[r²SCAN] monoclinic Mn₂Co₂Al₇ (C2/m): enthalpy of formation = -0.31 eV/atom
[rMS-RPBEl] tetragonal NpOs₂Si₂ (I4/mmm): enthalpy of formation = -0.28 eV/atom